Calculated properties

Ta2Cs2TeSSe4 [P1]
functional: HSE06
theoretical energy band gap: 0.6 eV

HgCdZn2S3Se [Amm2], +2.25% biaxial strain in the (100) plane, other dimensions held
functional: r²SCAN
theoretical energy band gap: 0.8 eV

FeSi2 [P4/mmm]
functional: r²SCAN+SOC
theoretical energy band gap: 0.0 eV
measured: FeSi2 (β, Cmce): band gap 0.87 eV (pseudo-direct, approximate)

Ba2LaZrO6 [C2/m], at 4 GPa
functional: HSE06
theoretical energy band gap: 0.0 eV

NbMo7 [P4/mmm]
functional: HSE06
theoretical energy band gap: 0.0 eV

LuTaO4 [Cmcm], on the lattice of LuVO4
functional: HSE06
theoretical energy band gap: 5.9 eV

anatase TiO2 [I41/amd], +4.5% shear strain between [001] and [100]
functional: PBEsol
theoretical energy band gap: 2.1 eV
measured: unstrained TiO2 (anatase, I41/amd): band gap 3.23 eV

AgNi2Cr [P4/mmm], at 2.5 GPa
functional: HSE06
theoretical energy band gap: 0.0 eV